Ti3NbLi4 [Im-3m] by SevenNet-0 (machine-learned potential) (remark: doubtful: the cell and its end members may not have kept one structure) -> mixing enthalpy with respect to Pm-3m NbLi and Pm-3m TiLi 5.579 meV/atom